{"formula": "Mg3MnO4", "sg": "C2/m, no. 12", "case": "uniaxial strain ∥ [001]: -0.75%", "xc": "DFT (PBEsol)", "magnetic moment [μB per atom]": 0.00}